## Pt2Te (P63/mmc), interstitial O
r²SCAN results
V(host + one O atom) − V(host): 11.2 Å3
net cell magnetic moment change ΔM for one added O atom: 0.00 μ_B

## La15Ni8O32 (Cm), interstitial O
r²SCAN results
V(host + one O atom) − V(host): 6.3 Å3
net cell magnetic moment change ΔM for one added O atom: 0.00 μ_B
magnitude of the relaxation volume of a single O interstitial: 6.26 Å3

## HfTi2C3 (Immm), interstitial O
r²SCAN results
V(host + one O atom) − V(host): 10.4 Å3
net cell magnetic moment change ΔM for one added O atom: 0.00 μ_B

## cubic Cu7Si (Fm-3m), O_i
r²SCAN results
V(host + one O atom) − V(host): 11.5 Å3
net cell magnetic moment change ΔM for one added O atom: 0.00 μ_B

## NiGe64 (R-3m), interstitial O
r²SCAN results
V(host + one O atom) − V(host): 10.4 Å3
net cell magnetic moment change ΔM for one added O atom: 0.00 μ_B